Calculated properties

α-WB (I41/amd), averaged over orientations, single crystal with fully diffuse surfaces / r²SCAN + a Boltzmann size-effect model (remark: not checked against measurements; its bulk resistivity comes from a calculation that missed its lab check) / film resistivity ρ at t = 5 nm, T = 295 K 25.7 μΩ-cm / film resistivity ρ at t = 10 nm, T = 295 K 20.3 μΩ-cm / film resistivity ρ at t = 20 nm, T = 295 K 17.6 μΩ-cm / film resistivity ρ at t = 50 nm, T = 295 K 16.0 μΩ-cm
orthorhombic intermetallic Ca2Pt2Cd (#71), J ∥ [1-11] on (110), single crystal, Fuchs-Sondheimer-type diffuse surfaces with p = 0 / r²SCAN + a Boltzmann size-effect model (remark: not checked against measurements; its bulk resistivity comes from a calculation that missed its lab check) / film resistivity ρ at t = 5 nm, T = 295 K 30.1 μΩ-cm / film resistivity ρ at t = 10 nm, T = 295 K 21.1 μΩ-cm / film resistivity ρ at t = 20 nm, T = 295 K 16.4 μΩ-cm
orthorhombic niobium boride Nb5B6 (#65), top surface (100), transport along [001], monocrystalline, completely diffuse boundary scattering, cell chosen with a < b / r²SCAN + a Boltzmann size-effect model (remark: not checked against measurements; its bulk resistivity comes from a calculation that missed its lab check) / film resistivity ρ at t = 5 nm, T = 295 K 30.8 μΩ-cm / film resistivity ρ at t = 10 nm, T = 295 K 22.4 μΩ-cm / film resistivity ρ at t = 20 nm, T = 295 K 17.9 μΩ-cm
orthorhombic intermetallic CaNiIn4 (#63), orientation-averaged, single crystal, diffuse surface scattering (p = 0) / RPBE + a Boltzmann size-effect model (remark: not checked against measurements; its bulk resistivity comes from a calculation that missed its lab check) / film resistivity ρ at t = 5 nm, T = 295 K 34.4 μΩ-cm / film resistivity ρ at t = 10 nm, T = 295 K 26.2 μΩ-cm / film resistivity ρ at t = 20 nm, T = 295 K 21.8 μΩ-cm / film resistivity ρ at t = 50 nm, T = 295 K 19.2 μΩ-cm
CoPtO2 (R-3m), averaged over orientations, single crystal with fully diffuse surfaces / RPBE + a Boltzmann size-effect model (remark: not checked against measurements; its bulk resistivity comes from a calculation that missed its lab check) / film resistivity ρ at t = 5 nm, T = 295 K 1560 μΩ-cm / film resistivity ρ at t = 10 nm, T = 295 K 1040 μΩ-cm / film resistivity ρ at t = 20 nm, T = 295 K 744 μΩ-cm / film resistivity ρ at t = 50 nm, T = 295 K 533 μΩ-cm
alpha-molybdenum monoboride, J ∥ [010] on (100), single crystal, Fuchs-Sondheimer-type diffuse surfaces with p = 0 / r²SCAN + a Boltzmann size-effect model (remark: not checked against measurements; its bulk resistivity comes from a calculation that missed its lab check) / film resistivity ρ at t = 5 nm, T = 295 K 22.1 μΩ-cm / film resistivity ρ at t = 10 nm, T = 295 K 17.2 μΩ-cm / film resistivity ρ at t = 20 nm, T = 295 K 14.5 μΩ-cm